## w-aluminum nitride, O_N–Zr_Al complex, charge state -2
r2SCAN results
Bader effective charge of an individual N atom at a distance of 3.8 Å from the defect center: -2.40 e
Bader effective charge of an individual Al atom at a distance of 4.7 Å from the defect center: 2.39 e